| formula | system | functional | remark | result |
|---|---|---|---|---|
| homogeneous gas reaction in which CuI oxidatively adds CH3CH2I to afford Cu(C2H5)I2 | - | r²SCAN-D4//ωB97X-D3(BJ) | the same calculation in ωB97M-V missed its lab check on activation energies; backside and radical paths weren't searched | H(TS) − H(separated reactants) at 298 K on the triplet (S = 1) surface 110.4 kJ mol⁻¹ |
| interstitial Si near the interface of HfO2/SiO2 on Si(001) | 0.4 Å into the amorphous SiO2 from interface 2, the first interface of SiO2 with HfO2, bonded to 3 O + 1 Si at charge +2, bonded to 3 O + 1 Si at charge 0 | HISS | one site in one model; one charge is only metastable; includes a wider rearrangement of the stack; not converged with the cell's size; the same calculation in HSE06 missed its lab check | thermodynamic charge-state transition energy (+2/0) from the top of the silicon valence band 1.72 eV |